When one impact of a neutral 25 eV Ar atom on Cl-terminated Ge(100)-(2×1) (one Cl per dimer atom) (perpendicular impact 0.1 Å from the topmost atom (Cl), trajectory 0.10 Å from Cl at +2.0 Å relative to the top and 0.69 Å from Ge at the top, substrate T = 0 K, depth referenced to the highest host atom, negative values above it) is calculated with r2SCAN molecular dynamics (remark: one trajectory, not a mean), the kinetic energy of the projectile (at 1.2 fs) is 25.01 eV, the kinetic energy of the projectile (at 7.1 fs) is 24.94 eV, the kinetic energy of the projectile (at 13 fs) is 23.96 eV, the kinetic energy of the projectile (at 19.3 fs) is 17.63 eV, the kinetic energy of the projectile (at 25.9 fs) is 4.03 eV and the kinetic energy of the projectile (at 40.2 fs) is 0.56 eV.
When Sc substituting for Si at the Si core of an intrinsic (vacancy-type) Frank partial in SiC (P63mc, no. 186) (4H, 1/4[0001] Burgers vector, ⟨11-20⟩ line, (0001) fault, lowest core configuration found, one defect per 12.3 Å of dislocation line) is calculated with r²SCAN, the distance from Sc to its nearest atom (in the bulk, charge -1) is 2.11 Å and the Löwdin charge of Sc (in the bulk, charge -1) is 1.06 e.